Calculated properties

Q: What does GGA-PBEsol give for BaSbAs2 in #12?
A: The V/N is 28.6 Å3/atom.